DFT results

crystal; symmetry; system; theory; calculated direct band gap [eV]
GaAlPAs; No. 160; -; HSE; 2.124
Ca2CdZnTe2Se2; No. 25; -; r²SCAN; 1.529
AuCu2VSe4; No. 111; -; r²SCAN; 1.082
SiBr4 (silicon tetrabromide); No. 121; P = 4 GPa; LDA (VWN); 3.820